{"formula": "Ba2Pd4Ge3Bi", "sg": "P-4m2", "xc": "r2SCAN meta-GGA", "germanium 4p occupation number per atom": 3.0, "barycentre of the filled part of the Ge 4p band referenced to the Fermi energy [eV]": -2.83, "bismuth 6s occupation number per atom": 1.8, "barycentre of the filled part of the Bi 6s band referenced to the Fermi energy [eV]": -11.11, "bismuth 6p occupation number per atom": 3.5, "barycentre of the filled part of the Bi 6p band referenced to the Fermi energy [eV]": -2.99}
{"formula": "FeMo3Ta4", "sg": "Pmmm", "xc": "r2SCAN meta-GGA", "tantalum 5d occupation number per atom": 3.9, "barycentre of the filled part of the Ta 5d band referenced to the Fermi energy [eV]": -2.31, "molybdenum 4d occupation number per atom": 5.4, "barycentre of the filled part of the Mo 4d band referenced to the Fermi energy [eV]": -2.17, "iron 3d occupation number per atom": 6.8, "barycentre of the filled part of the Fe 3d band referenced to the Fermi energy [eV]": -2.02}
{"formula": "double perovskite OsLa2NaO6", "xc": "r2SCAN meta-GGA", "oxygen 2p occupation number per atom": 4.9, "mean energy of the filled oxygen 2p states measured from the valence band edge [eV]": -3.37}
{"formula": "ZrCuIn", "sg": "P63mc", "xc": "r2SCAN meta-GGA", "indium 5p occupation number per atom": 2.7, "barycentre of the filled part of the In 5p band referenced to the Fermi energy [eV]": -2.29}
{"formula": "Ti5Sc", "sg": "C2/c", "xc": "r2SCAN meta-GGA", "scandium 3d occupation number per atom": 2.1, "barycentre of the filled part of the Sc 3d band referenced to the Fermi energy [eV]": -1.15, "titanium 3d occupation number per atom": 3.0, "barycentre of the filled part of the Ti 3d band referenced to the Fermi energy [eV]": -1.15}
{"formula": "K3HS2O8", "sg": "C2/c", "xc": "r2SCAN meta-GGA", "potassium 3p occupation number per atom": 6.0, "mean energy of the filled potassium 3p states measured from the valence band edge [eV]": -10.99, "hydrogen 1s occupation number per atom": 0.4, "mean energy of the filled hydrogen 1s states measured from the valence band edge [eV]": -8.00, "sulfur 3p occupation number per atom": 1.2, "mean energy of the filled sulfur 3p states measured from the valence band edge [eV]": -5.76}
{"formula": "VKOF3", "sg": "Pnma", "xc": "r2SCAN+U", "potassium 3p occupation number per atom": 6.0, "mean energy of the filled potassium 3p states measured from the valence band edge [eV]": -11.95, "vanadium 3d occupation number per atom": 2.9, "mean energy of the filled vanadium 3d states measured from the valence band edge [eV]": -3.23, "oxygen 2p occupation number per atom": 4.6, "mean energy of the filled oxygen 2p states measured from the valence band edge [eV]": -3.05}
{"formula": "Pb2K5F13", "sg": "C2/m", "xc": "r2SCAN meta-GGA", "potassium 3p occupation number per atom": 6.0, "mean energy of the filled potassium 3p states measured from the valence band edge [eV]": -9.15, "lead 6s occupation number per atom": 0.8, "mean energy of the filled lead 6s states measured from the valence band edge [eV]": -5.79, "lead 6p occupation number per atom": 0.7, "mean energy of the filled lead 6p states measured from the valence band edge [eV]": -2.66}
{"formula": "CuSrSbOSe2", "sg": "P2_1/m", "xc": "r2SCAN meta-GGA", "oxygen 2p occupation number per atom": 5.1, "mean energy of the filled oxygen 2p states measured from the valence band edge [eV]": -3.85, "selenium 4p occupation number per atom": 4.9, "mean energy of the filled selenium 4p states measured from the valence band edge [eV]": -2.99}
{"formula": "HfCdGeO5", "sg": "C2/c", "xc": "r2SCAN meta-GGA", "germanium 4p occupation number per atom": 1.0, "mean energy of the filled germanium 4p states measured from the valence band edge [eV]": -3.79, "oxygen 2p occupation number per atom": 5.0, "mean energy of the filled oxygen 2p states measured from the valence band edge [eV]": -2.02}
{"formula": "Ti2RuGe2", "sg": "P4/mbm", "xc": "r2SCAN meta-GGA", "titanium 3d occupation number per atom": 2.9, "barycentre of the filled part of the Ti 3d band referenced to the Fermi energy [eV]": -2.03, "ruthenium 4d occupation number per atom": 7.4, "barycentre of the filled part of the Ru 4d band referenced to the Fermi energy [eV]": -2.54, "germanium 4s occupation number per atom": 1.3, "barycentre of the filled part of the Ge 4s band referenced to the Fermi energy [eV]": -9.72}
{"formula": "Er2B2O5Cl2", "sg": "Pbam", "xc": "r2SCAN meta-GGA", "chlorine 3p occupation number per atom": 5.5, "mean energy of the filled chlorine 3p states measured from the valence band edge [eV]": -0.97}
{"formula": "SnH2F2", "sg": "P21", "xc": "r2SCAN+rVV10", "tin 5s occupation number per atom": 1.7, "mean energy of the filled tin 5s states measured from the valence band edge [eV]": -3.14, "tin 5p occupation number per atom": 0.9, "mean energy of the filled tin 5p states measured from the valence band edge [eV]": -3.10, "hydrogen 1s occupation number per atom": 1.0, "mean energy of the filled hydrogen 1s states measured from the valence band edge [eV]": -4.81}
{"formula": "LaNi3B", "sg": "Imma", "xc": "r2SCAN meta-GGA", "lanthanum 5d occupation number per atom": 2.3, "barycentre of the filled part of the La 5d band referenced to the Fermi energy [eV]": -2.56, "lanthanum 4f occupation number per atom": 0.2, "barycentre of the filled part of the La 4f band referenced to the Fermi energy [eV]": -1.85, "nickel 3d occupation number per atom": 8.8, "barycentre of the filled part of the Ni 3d band referenced to the Fermi energy [eV]": -2.11}
{"formula": "Na2SnCO7S", "sg": "P2_1/m", "xc": "r2SCAN meta-GGA", "tin 5s occupation number per atom": 1.8, "mean energy of the filled tin 5s states measured from the valence band edge [eV]": -3.50, "tin 5p occupation number per atom": 1.1, "mean energy of the filled tin 5p states measured from the valence band edge [eV]": -3.74, "carbon 2p occupation number per atom": 1.4, "mean energy of the filled carbon 2p states measured from the valence band edge [eV]": -6.46}
{"formula": "Cd4Pd13Ce6", "sg": "Im-3m", "xc": "r2SCAN meta-GGA", "cadmium 4d occupation number per atom": 9.9, "barycentre of the filled part of the Cd 4d band referenced to the Fermi energy [eV]": -9.16}